Calculated properties

## amorphous mixed oxide of indium, gallium and zinc in the atomic proportions 2:1:1, O atom (of a hydroxyl; neighbours Zn at 1.96 Å (which has 4 O), In at 2.22 Å (6 O); H at 0.968 Å; 0.97 Å from the defect) at interstitial H (charge -1; as a hydroxyl; nearest metals Zn at 2.4 Å, Ga at 2.9 Å, In at 2.9 Å, In at 2.9 Å and In at 3.0 Å)
DFT (r2SCAN) results
remark: such values missed their lab check; a learned potential made the glass; it may ionize in a larger cell; metals trap two of the electrons, and in HSE06 such forms are almost never as stable as charge +1
C_Q (e²qQ/h) of ¹⁷O: -6.38 MHz
ηQ: 0.39

## amorphous In-Ga-Zn oxide (In:Ga:Zn = 1:1:2), O atom (bonded to 1 Ga and 2 Zn at 1.88 to 2.08 Å), defect-free, quenched sample 4
DFT (r2SCAN) results
remark: such values missed their lab check; a learned potential made the glass
C_Q (e²qQ/h) of ¹⁷O: 4.46 MHz
ηQ: 0.32

## amorphous In-Ga mixed oxide with a molar In-to-Ga ratio of 3:1, O atom (bonded to 4 In; 3.55 Å from the defect) at interstitial H (charge +1; as a hydroxyl; nearest metals In at 2.6 Å, In at 2.7 Å, In at 2.8 Å, Ga at 2.9 Å and In at 3.5 Å)
HSE06 on r2SCAN geometries results
remark: such values missed their lab check; a learned potential made the glass
C_Q (e²qQ/h) of ¹⁷O: 2.20 MHz

## amorphous In-Ga-Zn oxide (In:Ga:Zn = 2:2:1), O atom (bonded to 1 In, 1 Ga and 1 Zn; 3.15 Å from the defect) at interstitial H (charge -1; as H on metal; nearest metals Ga at 1.6 Å, In at 1.9 Å, Ga at 2.7 Å, Zn at 3.1 Å and Ga at 3.2 Å)
LAK on r2SCAN geometries results
remark: such values missed their lab check; a learned potential made the glass; usually not the lowest form at this charge
C_Q (e²qQ/h) of ¹⁷O: 4.18 MHz

## amorphous mixed oxide of indium, gallium and zinc in the atomic proportions 5:1:6, O atom (bonded to 3 In and 1 Zn at 2.11 to 2.14 Å), defect-free, quenched sample 4
HSE06 on r2SCAN geometries results
remark: such values missed their lab check; a learned potential made the glass
C_Q (e²qQ/h) of ¹⁷O: -3.90 MHz

## amorphous In-Ga-Zn oxide (In:Ga:Zn = 3:2:1), O atom (bonded to 1 In, 1 Ga and 1 Zn; to 2 In, 1 Ga and 1 Zn without the defect; 3.35 Å from the defect) at interstitial H (charge -1; as H on metal; nearest metals In at 1.7 Å, Zn at 2.8 Å, In at 3.1 Å, Ga at 3.2 Å and Ga at 3.2 Å)
HSE06 on r2SCAN geometries results
remark: such values missed their lab check; a learned potential made the glass; usually not the lowest form at this charge; the sign means little, as η is near 1
C_Q (e²qQ/h) of ¹⁷O: -3.28 MHz

## InGaZnO4 in a low-density amorphous state at 5.53 g/cm³, O atom (bonded to 2 In, 1 Ga and 1 Zn; to 1 In, 1 Ga and 1 Zn without the defect; 3.36 Å from the defect) at an O vacancy (charge 0; the missing O was bonded to 2 In and 1 Ga; nearest metals In at 1.5 Å, In at 2.0 Å, Ga at 2.9 Å, Ga at 3.2 Å and In at 3.2 Å)
HSE06 on r2SCAN geometries results
remark: such values missed their lab check; a learned potential made the glass
C_Q (e²qQ/h) of ¹⁷O: 4.72 MHz

## amorphous mixed oxide of indium, gallium and zinc in the atomic proportions 1:1:4, O atom (bonded to 1 In, 1 Ga and 1 Zn; to 1 In, 1 Ga and 2 Zn without the defect; 1.62 Å from the defect) at interstitial H (charge +1; as a hydroxyl; nearest metals Zn at 2.3 Å, Ga at 2.4 Å, Ga at 2.7 Å, Zn at 2.8 Å and Zn at 3.2 Å)
LAK on r2SCAN geometries results
remark: such values missed their lab check; a learned potential made the glass; includes a lasting rearrangement of the glass
C_Q (e²qQ/h) of ¹⁷O: -2.70 MHz

## amorphous In-Zn mixed oxide with a molar In-to-Zn ratio of 1:1, O atom (bonded to 2 In and 2 Zn; 3.74 Å from the defect) at an O vacancy (charge 0; the missing O was bonded to 3 In and 1 Zn; nearest metals In at 2.0 Å, In at 2.4 Å, Zn at 2.6 Å, In at 2.8 Å and Zn at 3.4 Å)
HSE06 on r2SCAN geometries results
remark: such values missed their lab check; a learned potential made the glass
C_Q (e²qQ/h) of ¹⁷O: -1.17 MHz

## amorphous mixed oxide of indium, gallium and zinc in the atomic proportions 10:1:1, O atom (bonded to 3 In; 3.31 Å from the defect) at an O vacancy holding one H (charge -1; as H on metal; the missing O was bonded to 3 In; nearest metals In at 2.1 Å, In at 2.1 Å, In at 3.1 Å, In at 3.6 Å and Ga at 3.7 Å)
HSE06 on r2SCAN geometries results
remark: such values missed their lab check; a learned potential made the glass; it may ionize in a larger cell; metals trap two of the electrons, and in HSE06 such forms are almost never as stable as charge +1; includes a lasting rearrangement of the glass
C_Q (e²qQ/h) of ¹⁷O: 4.62 MHz

## amorphous Ga-Zn mixed oxide with a molar Ga-to-Zn ratio of 2:1, O atom (bonded to 2 Ga and 1 Zn; 3.99 Å from the defect) at interstitial H (charge -1; as a hydroxyl; nearest metals Ga at 2.4 Å, Ga at 2.4 Å, Ga at 2.5 Å, Ga at 2.5 Å and Ga at 2.6 Å)
DFT (r2SCAN) results
remark: such values missed their lab check; a learned potential made the glass; metals trap two of the electrons, and in HSE06 such forms are almost never as stable as charge +1
C_Q (e²qQ/h) of ¹⁷O: 5.01 MHz
ηQ: 0.86

## amorphous In-Ga mixed oxide with a molar In-to-Ga ratio of 1:1, O atom (bonded to 2 In and 1 Ga; 2.68 Å from the defect) at an O vacancy holding two H (charge 0; as two H on metals; the missing O was bonded to 1 In and 2 Ga; nearest metals Ga at 1.8 Å, In at 2.1 Å, Ga at 2.9 Å, Ga at 3.0 Å and Ga at 3.3 Å)
HSE06 on r2SCAN geometries results
remark: such values missed their lab check; a learned potential made the glass; includes a lasting rearrangement of the glass
C_Q (e²qQ/h) of ¹⁷O: 4.53 MHz